Simulation summary

HSE06 run on silicon dangling bond (three carbon neighbors) with added chlorine near the interface between SiO₂ and the polar faces of 4H-SiC, 0.8 Å from the SiO₂/4H-SiC(0001) Si-face interface (interface 1), on the 4H-SiC side (remark: one site in one model; shallow levels aren't counted; a lower structure may be missing) finished: charge state stable throughout the bandgap of 4H-SiC = 0.00 e